HfZrO4 [Pc, No. 7], complex of substitutional lanthanum on the zirconium site and substitutional titanium on the hafnium site, polar orthorhombic polymorph, (001) planes occupied alternately by hafnium and zirconium, defect with net charge -2, electron spin 1/2 and symmetry close to C1 by HSE06 → total hafnium spin population 0.01 electrons, total lanthanum spin population 0.00 electrons, total oxygen spin population 0.08 electrons, total titanium spin population 0.90 electrons, total zirconium spin population 0.01 electrons
baddeleyite-type HfO2, complex of substitutional silicon on the hafnium site and substitutional tungsten on the hafnium site, q = +1, S = 1/2, approximately C1 symmetry by DD-PBE0 on HSE06 geometries → total hafnium spin population 0.04 electrons, total oxygen spin population 0.22 electrons, total silicon spin population 0.00 electrons, total tungsten spin population 0.75 electrons
HfSiO4 [I41/amd], N on O's site next to Si on Hf's site, charge 0, spin 1/2, about Cs symmetry by r2SCAN on HSE06 geometries → total hafnium spin population -0.01 electrons, total nitrogen spin population 0.88 electrons, total oxygen spin population 0.14 electrons, total silicon spin population -0.01 electrons
C-type Y2O3, substitutional hafnium on the yttrium site, charge state 0, total spin 1/2, Y site with CN = 6 (avg. Y–O 2.28 Å), point group ≈ C1 by HSE06 → total hafnium spin population 0.01 electrons, total oxygen spin population 0.39 electrons, total yttrium spin population 0.60 electrons